Computed values

crystal  case  method  remark  A_iso(¹¹⁵In) [MHz]  ¹¹⁵In anisotropic HF coupling A_aniso (A∥ = A_iso + 2A_aniso) [MHz]
c-In2O3  (Zn_In–Al_In) defect complex, charge 0, spin 1/2, on the In site with 6 O at a mean 2.18 Å and the In site with 6 O at a mean 2.19 Å, about C1 symmetry, nucleus: In with 6 O at 2.12 to 2.24 Å, 2.24 Å from the atom with the most spin  DD-PBE0 on HSE06 geometries  a lower, rearranged state exists; the isotropic part lacks core polarization  -95.0  -2.56